Computed values

C14Mg13N28Rh [P-3m1] by PBEsol => cell volume per atom 10.8 Å^3/atom